Relaxed structures from a DFT study of the reaction Si-H* + Al(OMe)3 → Si-Al(OMe)2* + MeOH (ligand exchange on a hydrogen-ended surface) on Si(100)-(2×1), with one H on each dimer atom

They can include metastable forms, forms that only their symmetry keeps from distorting, and reference structures, such as a clean host or a free molecule. Many lattices were held, and may come from another functional. Learned potentials proposed many of the starting structures, and made any amorphous part.

A slab (1 Al, 2 C, 29 H, 2 O and 56 Si atoms), relaxed in r2SCAN+rVV10 with the first 32 atoms held:
90
Lattice="10.8715 0 0 0 10.8715 0 0 0 27.5" pbc="T T F"
H 0.806 0.806 6.005
H 6.239 0.804 6
H 1.912 1.912 6.005
H 7.35 1.914 6
H 3.524 3.524 6.005
H 8.957 3.522 6
H 4.63 4.63 6.005
H 10.068 4.632 6
H 0.804 6.239 6
H 6.242 6.242 6.005
H 7.348 7.348 6.005
H 1.914 7.35 6
H 3.522 8.957 6
H 8.959 8.959 6.005
H 4.632 10.068 6
H 10.066 10.066 6.005
Si 0 0 6.928
Si 5.436 0 6.928
Si 2.718 2.718 6.928
Si 8.154 2.718 6.928
Si 0 5.436 6.928
Si 5.436 5.436 6.928
Si 2.718 8.154 6.928
Si 8.154 8.154 6.928
Si 4.077 1.359 8.287
Si 9.513 1.359 8.287
Si 1.359 4.077 8.287
Si 6.795 4.077 8.287
Si 4.077 6.795 8.287
Si 9.513 6.795 8.287
Si 1.359 9.513 8.287
Si 6.795 9.513 8.287
Si 8.13 0.024 9.642
Si 5.458 2.696 9.642
Si 10.85 2.74 9.643
Si 8.179 5.408 9.639
Si 2.695 5.459 9.643
Si 0.024 8.13 9.64
Si 5.412 8.177 9.642
Si 2.743 10.848 9.641
Si 1.365 1.36 10.914
Si 4.075 4.075 10.917
Si 6.794 6.788 10.905
Si 9.513 9.512 10.911
Si 6.792 1.36 11.081
Si 9.514 4.076 11.082
Si 1.359 6.796 11.082
Si 4.075 9.514 11.083
Si 0.003 0.001 12.222
Si 2.723 2.714 12.236
Si 5.434 5.438 12.227
Si 8.151 8.146 12.213
Si 5.433 0.003 12.483
Si 8.151 2.72 12.481
Si 0 5.438 12.483
Si 2.715 8.157 12.485
Si 9.591 1.279 13.709
Si 4.004 1.435 13.738
Si 1.437 4.002 13.721
Si 6.716 4.158 13.72
Si 4.155 6.722 13.721
Si 9.432 6.877 13.716
Si 6.877 9.432 13.693
Si 1.278 9.597 13.723
Si 2.206 0.511 14.947
Si 0.501 2.213 14.935
Si 4.932 3.231 14.946
Si 3.227 4.932 14.939
Si 7.643 5.95 14.934
Si 5.946 7.659 14.931
Si 10.351 8.674 14.936
Si 8.64 10.374 14.938
H 2.568 0.128 16.344
H 0.11 2.592 16.328
H 5.319 2.878 16.342
H 2.848 5.311 16.333
H 8.021 5.576 16.329
H 5.579 8.043 16.327
H 10.731 8.286 16.328
Al 7.742 0.099 17.096
O 6.061 0.183 17.189
H 10.617 0.122 17.731
H 4.563 1.31 18.042
C 5.146 0.404 18.24
H 4.451 10.431 18.304
O 8.677 0.397 18.471
C 10.075 0.363 18.658
H 10.428 1.337 19.012
H 5.649 0.519 19.207
H 10.332 10.479 19.408
